Q: What does PBE give for V2WMoS8 (P-6m2, No. 187) (remark: doubtful: it includes the strain energy of another functional's geometry)?
A: The formation energy per atom is -0.93 eV per atom.

Task: estimate the SevenNet-l3i5 (machine-learned potential) result for ScInGa2O6 (Cm, No. 8).
Answer: formation energy per atom -2.11 eV per atom